Computed values

Within PBEsol, intermetallic Co₆AlGa (P4/mmm) is found to have a volume of 10.9 Å³ per atom.
Al₃Cu₃Ni₃NbTi₂ (Imm2) (P = 10 GPa) was studied in PET-MAD-S 1.6 (machine-learned potential), where its volume equals 12.3 Å³ per atom.
NaAgZn₂F₆ (sodium silver zinc fluoride) (P4/mmm) was studied in PBEsol, where its formation energy equals -2.06 eV per atom.
MgAg₂SnS₄ (magnesium silver tin sulfide) (P-42m) was studied in HSE06, where its calculated band gap equals 1.70 eV.
Within PET-OMat-S (machine-learned potential), Sn₇S₂Se₂Te₃ (C2/m) is found to have a formation energy of -0.36 eV per atom.
Within HSE12s, C4N5S3 (P-1) (at 1.5 GPa) is found to have a calculated band gap of 0.00 eV.
Within MACE-MPA-0 (machine-learned potential), Mn5Fe3 (Cmmm) is found to have a lowest optical phonon at the zone centre (negative if imaginary) of 46.28 cm⁻¹.
BaPbPCl (Pmm2) was studied in r²SCAN+rVV10, where its volume equals 31.4 Å³ per atom.
HgB₂C₈N₈ (P-3m1) was studied in HSE06+D3, where its mean electron effective mass equals 1.37 electron masses.
Cu₄P₂BrCl (I-4) was studied in HSE06, where its calculated band gap equals 0.00 eV.
intermetallic TaTiIr₁₀ (Pmmm) was studied in r2SCAN, where its volume equals 14.6 Å³ per atom.
Within SevenNet-l3i5 (machine-learned potential), Ba4Zn2PNAs2 (Pm) (-1.5% biaxial strain in the (001) plane, other dimensions held) is found to have an energy relative to the unstrained cell of 2.910 meV/atom and a mean in-plane stress, positive in tension of -1.061 GPa.